Simulation summary

Q: What does PBEsol give for AcIrCoO6 [P312]?
A: The degree of spin polarisation around E_F is -5.93 % and the highest spin moment of any atom is 0.812 μB.